Formula  Space group  System  Method  Remark  Result  measured
monoclinic AuPd6Sb2(010)  C2/m, no. 12  4.1-Å-thick slab  rev-vdW-DF2  -  WF 4.9 eV  -
tetragonal HfSe4  P4/mcc, no. 124  -  optB88-vdW  -  enthalpy of formation -0.8 eV atom⁻¹  -
Cu3SbSe4  I-42m  -  DFT-r2SCAN  -  a 5.665 angstrom; c 11.29 angstrom  a = 5.645 Å (famatinite)
trigonal Sn2TiZrSe8  P3m1, no. 156  neutral Se-site vacancy (site 8 of 8), 48 atoms per supercell  HSE06+D3(BJ)  doubtful: the moment doesn't fit the electron count, so bands are partly filled on this k-mesh  total spin magnetic moment of the cell 1.5 μB; largest atomic spin magnetic moment 0.193 μB  -